Compound	Space group	Case	Functional	Remark	Result
In$_{2}$ScN$_{3}$	P3m1	-	PET-MAD-S 1.6 (machine-learned potential)	without LO-TO splitting	maximum zone-center phonon frequency (no LO-TO splitting) 611 1/cm
Cd$_{3}$SSe$_{2}$	P31m	-	DFT-r2SCAN	-	a-axis lattice constant 7.424 Å; unit cell dimension c 6.988 Å
SnAuPd$_{4}$	C2/m	(110) surface plane, film thickness 14.2 Å	optPBE-vdW	doubtful: it includes the strain energy of another functional's geometry	surface energy 1.44 J/m²
HgCd$_{2}$S$_{2}$Se	Cmc2$_{1}$	-	MACE-MPA-0 (machine-learned potential)	-	G$_{H}$ 14.14 GPa; E$_{VRH}$ 38.46 GPa; Poisson's ratio ν$_{H}$ in the Hill approximation 0.360; aggregate compressional wave velocity V$_{P}$ 3.381 km/s; transverse elastic wave velocity in the polycrystal 1.581 km/s; Debye temperature Θ$_{D}$ from the average sound velocity 174.9 K